{"formula": "*MoF6 + *H → *MoF5 + *HF on Mo(111)", "xc": "optB88-vdW//rev-vdW-DF2", "remark": "the same calculation in rev-vdW-DF2 missed its lab check; only an estimate, as no saddle converged; further bonds break past the saddle", "energy barrier measured from the isolated adsorbed reactants [eV]": 0.25}